YRu3B2 [P6/mmm], C_B center, 8.33% C by r²SCAN → density of states within about 0.4 eV of the Fermi level 0.619 states/eV per atom
Bi2P2Te2S [P2/m] by GGA-PBE → density of states within about 0.4 eV of the Fermi level 0.383 states/eV per atom
Ta2Te3S, sheet by GGA-PBEsol → density of states within about 0.4 eV of the Fermi level 0.661 states/eV per atom
MoSeTe [Pm] by GGA-PBE → density of states within about 0.4 eV of the Fermi level 0.353 states/eV per atom